Computed values

When Tl2NdTbSe4 (space group P2/m) is calculated with r2SCAN+rVV10, the CBM effective mass is 0.77 m0. When Ca5Ag2Ga (space group I4/mcm) is calculated with r²SCAN, the reflectance (λ = 450 nm) is 67 %, the reflectance (λ = 550 nm) is 67 %, the reflectance (λ = 633 nm) is 68 % and the reflectance (λ = 650 nm) is 68 %. When La2NiSnO6 (space group R-3) is calculated with r2SCAN+U, the hole eff. mass (ab plane) is 1.2 m0 and the c-axis hole effective mass is 1.0 m0. When Nd2Ni2Cd (space group P4/mbm) is calculated with r²SCAN (remark: 4f levels left out), the calculated energy band gap is 0.00 eV.